Calculated properties

r2SCAN predicts that Ti4N5 (space group Cmcm) has a net spin moment of 0.0 Bohr magnetons per atom.

PBE predicts that Lu3GaN (space group Pm-3m) has a net spin moment of 0.0 Bohr magnetons per atom.

HSE06+D3 gives VN2Br2 (space group Immm) a net spin moment of 0.0 Bohr magnetons per atom.

r2SCANh gives Na2PtS2 (space group Cmc21) a net spin moment of 0.0 Bohr magnetons per atom.

r2SCAN predicts that KFeH3 (space group P63/mmc) (remark: the magnetic order is undecided) has a net spin moment of 0.4 Bohr magnetons per atom.

r2SCAN gives CaCdSn (space group P-62m) a net spin moment of 0.0 Bohr magnetons per atom.

r2SCAN+rVV10 predicts that La5Sn3 (space group P63/mcm) has a net spin moment of 0.4 Bohr magnetons per atom.

r2SCAN predicts that barium aluminum oxide (BaAl2O4) (space group P-62c) has a net spin moment of 0.0 Bohr magnetons per atom.